Computed values

Mo/N-terminated β-Mo$_2$N(001) with adsorbed MoO$_2$(NH)Br by rev-vdW-DF2 (remark: this method missed its lab check; the program warned about an electronic state) -> formation energy w.r.t. Mo(s) + HBr(g) + NH$_3$(g) + H$_2$O(g) + H$_2$(g) -4.70 eV